First-principles data

Formula; Space group; System; Functional; Remark; Result
Ti2TaO2N; Amm2; (010) surface; GGA-PBEsol; -; work function Φ 3.93 eV
MgRh2Sn2; P-3m1; (11-20) surface; r²SCAN; -; work function Φ 4.32 eV
AuVO3; Pnma; -; r²SCAN; -; atomic volume 20.2 Å^3/atom
Cd2V2O7; Fd-3m; -; r2SCAN+U; -; calculated band gap 1.63 eV
Ti₃WC₄ (titanium tungsten carbide); #194; -; r²SCAN; -; "density ρ 7.70 g/cm³; E_compound − E_competing phases 3 meV per atom; cohesive energy 7.36 eV per atom; DOS(EF) 0.06 per eV per atom"
Ca₇Cd₄As₄Te₅; #166; (0001)-oriented surface; r2SCAN+rVV10; -; surface energy σ 0.68 J/m^2
Ho₂MgTe₄ (holmium magnesium telluride); #227; -; r²SCAN; -; "G 16 GPa; Young's modulus 42 GPa"
BeSiB₂As₄; #82; H at an interstitial site; the study of a defect (r2SCAN+rVV10, against HSE06's band edges); -; defect formation energy at mid-gap under the most favorable growth conditions 2.41 eV
BePdSe₂ (beryllium palladium selenide); #131; -; r²SCAN; -; ΔHf -0.63 eV per atom
Co₃Ni intermetallic; #221; -; r²SCAN; -; bulk modulus 214 GPa
K2Hf6N3S6; P-31m; -; r²SCAN; -; ΔHf -1.78 eV per atom
Mg₃In₂₈CrN₃₂ (magnesium indium chromium nitride); #156; Cu at an interstitial site; r²SCAN; -; "lattice volume expansion due to a single copper interstitial 15.2 Å3; Cu-induced change in net cell magnetic moment (one atom added) 0.89 μB"
Ac₆N₅F; #12; (101̄)-oriented surface; RPBE; -; RPBE molecular adsorption energy of N₂ -0.20 eV
Mn₅Fe intermetallic; #65; -; r²SCAN; -; calculated band gap 0.00 eV
KAcS₂ (potassium actinium sulfide); #166; -; HSE; -; calculated band gap 3.79 eV
Hf₁₂InPbGe₄C₆; #174; -; r²SCAN; -; bulk modulus 155 GPa
Sc₄TaC₄ (scandium tantalum carbide); #166; -; r²SCAN; -; total magnetic moment per atom 0.00 μB/atom
Ga₄SbAs₃; #215; (111)-oriented surface; r2SCAN+rVV10; may be polar; surface energy σ 0.99 J/m^2
wurtz-stannite AgCd₂GaS₄; -; -; r²SCAN; -; total magnetic moment per atom 0.00 μB/atom
ZnAu₂O₄ (zinc gold oxide); #141; -; HSE06+D3; -; "calculated min. direct gap 3.29 eV; calculated band gap with SOC 2.62 eV; density ρ 9.01 g/cm³; E_compound − E_competing phases 145 meV per atom"
Mg₁₃ZnGe₁₄Sb₂₇P; #1; -; HSEsol; -; "density ρ 4.67 g/cm³; E_compound − E_competing phases 103 meV per atom"
PbGd₁₅O₂₄ (lead gadolinium oxide); #1; -; r²SCAN; the magnetic order is undecided; total magnetic moment per atom 0.53 μB/atom
BaAl₂C₂ (barium aluminum carbide); #139; -; r²SCAN; -; "G 65 GPa; Young's modulus 160 GPa"
inverse spinel magnesium indate; #91; -; r²SCAN; -; "density ρ 6.04 g/cm³; E_compound − E_competing phases 27 meV per atom; cohesive energy 4.69 eV per atom"